Simulation summary

formula, symmetry, experiment, theory, remark, formation energy [eV per atom]
ordered Sc0.8In0.2N, "R-3m, #166", -, GGA-PBEsol, doubtful: it includes the strain energy of another functional's geometry, -1.63
Ba2O6TiV, "P4/mmm, #123", -, GGA-PBEsol, -, -3.00
indium oxide, "P-3m1, #164", "In2O3 (Ia-3): formation enthalpy = -221.3 kcal/mol, or -1.919 eV/atom (298 K)", DFT-LDA, doubtful: it includes the strain energy of another functional's geometry, -1.79
AlInO6Sc2, "R3, #146", -, r²SCAN, -, -3.19